Simulation summary

[r²SCAN+rVV10] (0001) face of beta-Si3N4 carrying 6.0 NH2 sites and 6.0 NH sites per nm², band of the Si-N stretch of NH2 bonded to Si (mixed with the motion of the slab's own bonds; skeletal bend at Si bonded to four N; 9 modes per cell), lateral cell size 1.5 nm² (remark: such values missed their lab check in r2SCAN+rVV10): harmonic wavenumber of the band's lowest mode = 820 cm-1, harmonic wavenumber of the band's highest mode = 852 cm-1, harmonic wavenumber (as seen by a field normal to the surface) = 852 cm-1, harmonic wavenumber (as seen by a field parallel to the surface) = 820 cm-1